{"formula": "TiN(111) bearing a full monolayer of O on the next N sites, one third of them capped with H, vs. amorphous HfO2 at 6.7 OH/nm²", "case": "initial uptake of MoO2Cl2 after the inhibitor butanethiol (100 Pa; a layer with a one-molecule gap in each cell wherever it stays), P_prec = 10 Pa", "xc": "transition-state theory on r2SCAN+rVV10 (no better than guessing on published processes)", "remark": "this method missed its lab check on sticking probabilities; first steps on ideal surfaces, not a film's selectivity; one patch of a glass that a learned potential made; the limits are for a further step that takes 1 s or no time; this approach missed its lab check on selectivity; uptake on oxidised TiN is rough", "lower limit of log10 of the uptake rate on oxidized TiN over that on HfO2 at 250 °C": -1.4, "upper bound on log10(rox-TiN/r_HfO2) at 250 °C": 0.0}